Calculated properties

With r2SCAN+rVV10, we obtain for the ligand transfer F* + AlCl(CH3)2 → CH3* + AlFCl(CH3), which hands CH3 to a top Hf atom (originally bonded to 6 F) on HfF4 (amorphous) (lateral cell area of 1.39 nm²) (remark: one site of one small amorphous model) a C-Hf separation at the saddle point (bond formed in the reaction) of 2.37 Å, an Al-F separation at the saddle point (bond formed in the reaction) of 1.74 Å, an aluminum-carbon distance in the transition-state geometry, for the bond that breaks of 2.27 Å, a fluorine-hafnium distance in the transition-state geometry, for the bond that breaks of 2.24 Å and a lower bound for the TS imaginary mode (magnitude) of 63 cm^-1.